PET-OMat-S (machine-learned potential) predicts that ordered Zr0.5Ti0.5O2 (P21) (+3% [010] uniaxial strain) has an E_strain of 6.721 meV atom⁻¹ and a longitudinal stress in uniaxial tension (+) or compression (−) of 6.702 GPa.
PET-OMat-S (machine-learned potential) predicts that InGaAlP3 (Cm) (biaxially strained by +1.5% in the (100) plane, cell otherwise fixed) has an E_strain of 5.411 meV atom⁻¹ and an average of the two in-plane principal stresses (tension taken as positive) of 2.481 GPa.
MACE-MPA-0 (machine-learned potential) gives Ba4PdO6 (R-3c) ((10-10) in-plane biaxial strain of +0.8%) an E_strain of 0.894 meV atom⁻¹ and an average of the two in-plane principal stresses (tension taken as positive) of 0.966 GPa.
PET-MAD-S 1.6 (machine-learned potential) predicts that CsCl-type AuCd ((001) in-plane biaxial strain of +2.4%) has an E_strain of 0.391 meV atom⁻¹ and an average of the two in-plane principal stresses (tension taken as positive) of 0.220 GPa.
rigid-ion Morse (force field) gives ordered Ge0.25Si0.75O2 (P2/m) ((010) in-plane biaxial strain of +1%) an E_strain of 2.135 meV atom⁻¹ and an average of the two in-plane principal stresses (tension taken as positive) of 3.885 GPa.
PET-OMat-S (machine-learned potential) gives PbCdGeS4 (I-4) ((001) in-plane biaxial strain of +2.4%) an E_strain of 2.540 meV atom⁻¹ and an average of the two in-plane principal stresses (tension taken as positive) of 0.641 GPa.
MACE-MPA-0+D3(BJ) (machine-learned potential) gives moschelite (HgI) (I4/mmm) (+1.5% uniaxial strain along [100]) an E_strain of 0.146 meV atom⁻¹ and a longitudinal stress in uniaxial tension (+) or compression (−) of 0.088 GPa.
PET-MAD-S 1.6 (machine-learned potential) gives ordered Mg0.25Zn0.75O (P3m1) ((0001) in-plane biaxial strain of -0.5%) an E_strain of 0.407 meV atom⁻¹ and an average of the two in-plane principal stresses (tension taken as positive) of -1.111 GPa.
PET-OMAD-S (machine-learned potential) predicts that ZnSc2O4 (Fd-3m) (+2% biaxial strain in the (001) plane) has an E_strain of 6.495 meV atom⁻¹ and an average of the two in-plane principal stresses (tension taken as positive) of 4.362 GPa.
LDA predicts that HfWO5 (Pmn21) (biaxially strained by +1% in the (010) plane, cell otherwise fixed) has an E_strain of 3.676 meV atom⁻¹ and an average of the two in-plane principal stresses (tension taken as positive) of 4.559 GPa.
rev-vdW-DF2 gives rhombohedral graphite (carbon) ((0001) in-plane biaxial strain of +1.5%) an E_strain of 14.51 meV atom⁻¹ and an average of the two in-plane principal stresses (tension taken as positive) of 17.31 GPa.
PBEsol predicts that Hf5Co4Ni (P4/mmm) (+2% biaxial strain in the (001) plane) (remark: doubtful) has an E_strain of 10.07 meV atom⁻¹.